Crystal & Symmetry & Method & Bulk modulus [GPa] \\
\hline
monoclinic Na$_{2}$LaSbTe$_{4}$ & P2/m & HSEsol & 31 \\
rhombohedral Li$_{2}$SeI$_{6}$ & R$\bar{3}$ & rVV10 & 19 \\
ScBi3S6 & R-3 & DFT-PBEsol & 59 \\
La3Pt4Ga4 & Immm & PET-MAD-S 1.6 (machine-learned potential) & 89 \\
monoclinic hafnium titanium germanide (HfTiGe$_{4}$) & C2/m & PET-OMat-S (machine-learned potential) & 104 \\
tetragonal TaMo$_{3}$W$_{2}$Al$_{2}$ intermetallic & I4mm & MACE-MPA-0 (machine-learned potential) & 200 \\
rhombohedral GaGeSe & R$\bar{3}$m & PET-OMat-S+D3(BJ) (machine-learned potential) & 38 \\
trigonal silver manganese selenide (AgMnSe$_{2}$) & P$\bar{3}$m1 & SevenNet-0 (machine-learned potential) & 62 \\